TM predicts that Hf6N2O in P-31m (at 7.5 GPa) has a density of states N(E) averaged over approximately E$_F$ ± 0.2 eV of 0.657 states/eV per atom.

PBEsol+D3(BJ) predicts that BaAg$_5$ in F$\bar{4}$3m has a density of states N(E) averaged over approximately E$_F$ ± 0.2 eV of 0.635 states/eV per atom.

r2SCAN predicts that CrMo$_3$Ru$_2$ in R$\bar{3}$m (+2.4% biaxial strain in the (11-20) plane) has a density of states N(E) averaged over approximately E$_F$ ± 0.2 eV of 0.663 states/eV per atom, a strain energy E$_s$ of 23.01 meV atom⁻¹ and an average in-plane normal stress (+ tensile, − compressive) of 10.09 GPa.

rev-vdW-DF2 predicts that CaRh$_3$Ga$_2$ in P6/mmm (remark: doubtful) has a density of states N(E) averaged over approximately E$_F$ ± 0.2 eV of 0.531 states/eV per atom.

optB88-vdW predicts that TaWSiC$_3$ in P3m1 has a density of states N(E) averaged over approximately E$_F$ ± 0.2 eV of 0.397 states/eV per atom.

PBEsol predicts that TaNiGe in P6$_3$mc has a density of states N(E) averaged over approximately E$_F$ ± 0.2 eV of 0.498 states/eV per atom, a modulus of rigidity (Hill average) of 93.27 GPa, a polycrystalline Young's modulus (Hill) of 240.1 GPa, a single-crystal elastic constant C11 of 329.6 GPa, a single-crystal elastic constant C12 of 142.0 GPa and a single-crystal elastic constant C13 of 119.8 GPa.

r2SCAN+D3(BJ) predicts that CdCuVO$_4$ in Cm has a density of states N(E) averaged over approximately E$_F$ ± 0.2 eV of 0.400 states/eV per atom, a spin polarization near E$_F$ of 51.16 % and a maximum site-projected spin moment of 0.549 μ_B.

PBEsol+U gives DyIrSi$_3$ in I4mm (+1% uniaxial strain along [100]) a density of states N(E) averaged over approximately E$_F$ ± 0.2 eV of 0.288 states/eV per atom, a spin polarization near E$_F$ of -3.00 % and a maximum site-projected spin moment of 4.938 μ_B. Experiment gives unstrained DyIrSi3 (I4mm) an ordered moment of 8.7 μB (for Dy, average moment, incommensurate modulated structure, 161Dy Mossbauer).

HSE06 predicts that TiTaNb$_2$ in F$\bar{4}$3m (on the lattice of TiTaW2) has a density of states N(E) averaged over approximately E$_F$ ± 0.2 eV of 1.313 states/eV per atom and an average Fermi velocity of 5.307 10⁵ m/s.

GAM gives VWRhPt in Pmmm (+1.5% shear strain between [100] and [001]) a density of states N(E) averaged over approximately E$_F$ ± 0.2 eV of 0.590 states/eV per atom, an average Fermi velocity of 5.237 10⁵ m/s, a strain energy E$_s$ of 2.115 meV atom⁻¹ and a shear stress of 3.109 GPa.

OFR2 predicts that NbVN$_2$ in Imm2 (+2.4% uniaxial strain along [001]) has a density of states N(E) averaged over approximately E$_F$ ± 0.2 eV of 0.130 states/eV per atom.

MN15-L gives MgZr$_3$N in Pmmm (-2.4% uniaxial strain along [100]) a density of states N(E) averaged over approximately E$_F$ ± 0.2 eV of 0.607 states/eV per atom.

LDA gives CSi$_3$ in P$\bar{6}$m2 a density of states N(E) averaged over approximately E$_F$ ± 0.2 eV of 0.164 states/eV per atom.

r2SCAN gives MgNi$_3$Ag$_2$ in P$\bar{3}$m1 (on the lattice of MgPd3Ag2) a density of states N(E) averaged over approximately E$_F$ ± 0.2 eV of 0.836 states/eV per atom.

r2SCAN gives Pd$_2$InHf in P4/mmm (on the lattice of Pd2InAl) a density of states N(E) averaged over approximately E$_F$ ± 0.2 eV of 0.585 states/eV per atom and an average Fermi velocity of 5.279 10⁵ m/s.

OFR2 gives CuS (copper monosulfide) in F$\bar{4}$3m a density of states N(E) averaged over approximately E$_F$ ± 0.2 eV of 0.817 states/eV per atom and an average Fermi velocity of 4.920 10⁵ m/s.

r2SCAN gives CuBi2CrO6 in C2/m a density of states N(E) averaged over approximately E$_F$ ± 0.2 eV of 0.276 states/eV per atom, a spin polarization near E$_F$ of 99.99 % and a maximum site-projected spin moment of 1.989 μ_B.

vdW-DF-cx predicts that Sc2Cd2C in R-3m has a density of states N(E) averaged over approximately E$_F$ ± 0.2 eV of 0.605 states/eV per atom.

LDA (VWN) gives IrGe in P213 a density of states N(E) averaged over approximately E$_F$ ± 0.2 eV of 0.181 states/eV per atom.

LDA predicts that MoPd$_3$ in P6$_3$/mmc has a density of states N(E) averaged over approximately E$_F$ ± 0.2 eV of 0.871 states/eV per atom.

r2SCAN gives CaPdGa2Sn in I4mm a density of states N(E) averaged over approximately E$_F$ ± 0.2 eV of 0.340 states/eV per atom.

PBEsol gives FeRh$_2$In in P4/mmm (-4.5% uniaxial strain along [100], other dimensions held) a density of states N(E) averaged over approximately E$_F$ ± 0.2 eV of 0.848 states/eV per atom, an average Fermi velocity of 2.388 10⁵ m/s, a spin polarization near E$_F$ of -67.79 %, a maximum site-projected spin moment of 3.169 μ_B, a strain energy E$_s$ of 22.39 meV atom⁻¹ and a uniaxial stress σ (positive in tension) of -11.45 GPa.

r2SCAN gives HfTiHg in P4/nmm (on the lattice of HfTiAg) a density of states N(E) averaged over approximately E$_F$ ± 0.2 eV of 0.972 states/eV per atom.

r2SCAN predicts that HfTiNbN$_3$ in I4mm has a density of states N(E) averaged over approximately E$_F$ ± 0.2 eV of 0.315 states/eV per atom.

HISS gives SrRuGa in P4/nmm a density of states N(E) averaged over approximately E$_F$ ± 0.2 eV of 0.243 states/eV per atom.

r2SCAN gives SnGe$_2$C in R3m (+2% biaxial strain in the (0001) plane) a density of states N(E) averaged over approximately E$_F$ ± 0.2 eV of 0.048 states/eV per atom, a strain energy E$_s$ of 10.37 meV atom⁻¹ and an average in-plane normal stress (+ tensile, − compressive) of 4.103 GPa.

AM05 predicts that TaNiSi in F$\bar{4}$3m (at 15 GPa) has a density of states N(E) averaged over approximately E$_F$ ± 0.2 eV of 0.692 states/eV per atom and an average Fermi velocity of 4.055 10⁵ m/s.

PBEsol predicts that Pd$_8$Al in I4/mmm has a density of states N(E) averaged over approximately E$_F$ ± 0.2 eV of 1.072 states/eV per atom, a modulus of rigidity (Hill average) of 56.70 GPa, a polycrystalline Young's modulus (Hill) of 155.4 GPa, a single-crystal elastic constant C11 of 300.2 GPa, a single-crystal elastic constant C12 of 118.9 GPa and a single-crystal elastic constant C13 of 180.4 GPa.

LDA predicts that L12 TiPt3 in Pm-3m (on the lattice of HfPt3) has a density of states N(E) averaged over approximately E$_F$ ± 0.2 eV of 0.453 states/eV per atom and an average Fermi velocity of 2.438 10⁵ m/s.

revTPSS predicts that PdNi$_2$Ga in P4/mmm (+1.6% biaxial strain in the (110) plane, other dimensions held) has a density of states N(E) averaged over approximately E$_F$ ± 0.2 eV of 0.771 states/eV per atom, an average Fermi velocity of 2.714 10⁵ m/s, a spin polarization near E$_F$ of -60.96 % and a maximum site-projected spin moment of 0.406 μ_B.

optB86b-vdW predicts that Sr2Al3Ge in P-6m2 has a density of states N(E) averaged over approximately E$_F$ ± 0.2 eV of 0.476 states/eV per atom.

BEEF-vdW predicts that ZnWN$_2$ in P6$_3$mc has a density of states N(E) averaged over approximately E$_F$ ± 0.2 eV of 0.051 states/eV per atom.